DFT results

rev-vdW-DF2 predicts that Sn₂GePb₅ (space group R3m) has an electronic density of states near the Fermi level (within about 0.2 eV) of 0.264 states/eV per atom.
vdW-DF-C09 predicts that ZrAgAu₄ (space group F4̄3m) (keeping the ZrAgCu₄ lattice) has an electronic density of states near the Fermi level (within about 0.2 eV) of 0.355 states/eV per atom.
hybrid DFT (HSE06) predicts that Ta₅NbC₄ (space group P4/m) has an electronic density of states near the Fermi level (within about 0.2 eV) of 0.323 states/eV per atom.
HISS gives Pt2B (space group P63/mmc) an electronic density of states near the Fermi level (within about 0.2 eV) of 0.466 states/eV per atom.
vdW-DF3-opt1 gives WPdPt (space group Cmcm) (under biaxial strain of +1.2% in the (100) plane) an electronic density of states near the Fermi level (within about 0.2 eV) of 0.639 states/eV per atom.
DFT (r2SCAN) gives YMoGe (space group P4/nmm) an electronic density of states near the Fermi level (within about 0.2 eV) of 0.581 states/eV per atom, a spin polarization near the Fermi level of -47.29 % and a maximum local spin moment of 0.173 Bohr magnetons.
hybrid DFT (HSE06) predicts that LaRhAs (space group I41md) (-0.75% biaxial strain in the (001) plane) has an electronic density of states near the Fermi level (within about 0.2 eV) of 0.394 states/eV per atom, a ΔE vs. the undeformed cell of 0.866 meV atom⁻¹ and an average in-plane stress (σ_xx + σ_yy)/2 (tensile > 0) of -0.867 GPa.
hybrid DFT (HSE06) predicts that Zr₂MgIn (space group Cmmm) has an electronic density of states near the Fermi level (within about 0.2 eV) of 0.566 states/eV per atom and an avg. Fermi velocity v_F of 4.331 10⁵ m/s.
OFR2 gives Pt₂Cu (space group C2/c) an electronic density of states near the Fermi level (within about 0.2 eV) of 1.120 states/eV per atom.
r2SCAN+SOC gives HfTiIn (space group P4/nmm) (on the lattice of HfZrIn) an electronic density of states near the Fermi level (within about 0.2 eV) of 0.967 states/eV per atom.
LAK predicts that ZrCo2P2 (space group P-3m1) (+3% uniaxial strain along [11-20], other dimensions held) has an electronic density of states near the Fermi level (within about 0.2 eV) of 0.829 states/eV per atom.
DFT (PBEsol) predicts that TaNbSi3C5 (space group P3m1) (remark: doubtful: the average over energy may be far from the value at the Fermi level itself, and can even change the other way) has an electronic density of states near the Fermi level (within about 0.2 eV) of 0.354 states/eV per atom.
optB88-vdW predicts that Au4ZnGe2 (space group P4/mmm) (on the lattice of Rh4ZnGe2) has an electronic density of states near the Fermi level (within about 0.2 eV) of 0.272 states/eV per atom.
DFT (LDA) predicts that BaZnGa₂Al (space group I4̄m2) (-2% strain applied along the [001] axis) has an electronic density of states near the Fermi level (within about 0.2 eV) of 0.337 states/eV per atom, a ΔE vs. the undeformed cell of 2.044 meV atom⁻¹ and an applied uniaxial stress (σ > 0 for tension) of -1.422 GPa.
vdW-DF-cx predicts that SrAg₂Au (space group R3m) has an electronic density of states near the Fermi level (within about 0.2 eV) of 0.319 states/eV per atom and an avg. Fermi velocity v_F of 8.321 10⁵ m/s.
hybrid DFT (HSE06) gives Mo4InB2P (space group P-6m2) an electronic density of states near the Fermi level (within about 0.2 eV) of 0.358 states/eV per atom.
r2SCAN+D3(BJ) predicts that Cu2La2Sb2N (space group I4/mmm) has an electronic density of states near the Fermi level (within about 0.2 eV) of 0.645 states/eV per atom.
DFT (r2SCAN) predicts that MgLaAg₂Cu₂ (space group P3̄m1) (keeping the MgLaAg₂Zn₂ lattice) has an electronic density of states near the Fermi level (within about 0.2 eV) of 0.416 states/eV per atom.
DFT (r2SCAN) gives Heusler TiCu₂Al (under biaxial strain of +2% in the (110) plane) an electronic density of states near the Fermi level (within about 0.2 eV) of 0.411 states/eV per atom, an avg. Fermi velocity v_F of 5.171 10⁵ m/s, a ΔE vs. the undeformed cell of 9.214 meV atom⁻¹ and an average in-plane stress (σ_xx + σ_yy)/2 (tensile > 0) of 5.345 GPa.
DFT (LDA) gives LaHgSbO (space group P4/nmm) an electronic density of states near the Fermi level (within about 0.2 eV) of 0.098 states/eV per atom.
DFT (PBEsol) gives InGa₃AsSb₃ (space group Cm) (at p = 3 GPa) an electronic density of states near the Fermi level (within about 0.2 eV) of 0.372 states/eV per atom.
SG4 gives Fr2WOCl5 (space group I4mm) (+3% biaxial strain in the (001) plane) (remark: doubtful: the average over energy may be far from the value at the Fermi level itself, and can even change the other way) an electronic density of states near the Fermi level (within about 0.2 eV) of 0.546 states/eV per atom.
DFT (PBEsol) gives SrAl2H2 (space group P-3m1) (on the lattice of SrGa2H2) an electronic density of states near the Fermi level (within about 0.2 eV) of 0.075 states/eV per atom, an unscreened plasma energy averaged over polarisation directions of 2.238 eV, a Drude plasma frequency for light polarized in the basal plane of 2.267 eV, an orientationally averaged ρλ figure of merit of 65.25 10⁻¹⁶ Ω m² and a product of resistivity and electron mean free path in the ab plane of 64.06 10⁻¹⁶ Ω m².
DFT (PBEsol) gives TaNbFe (space group Imma) an electronic density of states near the Fermi level (within about 0.2 eV) of 1.118 states/eV per atom.